crystal  symmetry  system  theory  remark  result
HfTaN  P4/nmm  Bi substituting for Ta, 1 in 8  PET-OMAD-S (machine-learned potential)  -  substitution energy 2.09 eV
tetragonal ordered Sc0.5Al0.5N (101) surface  P4/nmm  11.5 Å thin film  DFT (PBEsol)  -  specific surface energy 3.04 J/m^2
trigonal ordered GaSe0.625S0.375  P3m1  zinc atom occupying a gallium lattice site (ZnGa) (site 2 of 8), 1 out of 24  rVV10  -  substitution energy 0.42 eV
Ti5O2  -  thin film exposing the (001) face, around 8 angstroms thick, outermost titanium swapped out for hafnium  DFT (r2SCAN)  -  electron work function 3.01 eV
monoclinic Y6Si2CI6  C2/m  -  SCAN+rVV10  doubtful: it includes the strain energy of another functional's geometry  heat of formation -1.41 eV atom⁻¹
rhombohedral Y8C3NS4  R-3m  -  DFT (r2SCAN)  -  average DOS within approximately ±0.4 eV of the Fermi level 0.144 states/eV per atom
wolframite-type ScTaO4  P2/c  -  hybrid DFT (HSE06)  -  average bond length from Sc to its 8 closest atoms 2.396 Å
Ta2W2VC5  I4/mmm  (110) surface, 4.4 Å film  HISS  -  electron work function 3.58 eV
TaVGe  P4/nmm  -  PBEsol+DMFT  -  maximum long-time d-shell magnetic moment in the paramagnetic phase 0.106 μ_B; instantaneous d-shell moment (maximum over sites) 1.807 μ_B; quasiparticle mass renormalization 1.123
monoclinic CoI3  C2/m  2D slab, 3 monolayers  DFT-LDA  doubtful  electron band mass 2.61 mₑ
tetragonal BaAu2GaAl (100) surface  P4/nmm  6.9 Å thin film  DFT (PBEsol)  -  computed band gap 0.00 eV
triclinic Pb2AuI7  P-1  neutral vacant iodine site (VI) (site 4 of 4), 30-atom cell, chemical potentials of the pure elements  DFT-LDA  doubtful: it includes the strain energy of another functional's geometry  formation energy E_f 1.52 eV
rhombohedral BaSrNCl  R3m  potassium atom occupying a strontium lattice site (KSr), 1 out of 7  DFT (r2SCAN)  -  cell length a 4.012 Å; lattice constant c 21.96 Å; mean distance between the dopant and its 3 nearest neighbours 3.028 Å; volume change per atom 0.955 %
tetragonal BaNiGa3 (100) surface  I4mm  11.0 Å thin film  GAM  -  electron work function 3.22 eV
orthorhombic TaNb2WS8  Pmm2  arsenic atom occupying a sulfur lattice site (AsS) (next to 1 Nb and 2 Ta), 1 out of 16  r2SCAN+SOC  doubtful: it includes the strain energy of another functional's geometry  substitution energy 2.33 eV
ullmannite-type IrSbSe  -  -  hybrid DFT (HSE06)  -  volume 19.8 Å³ per atom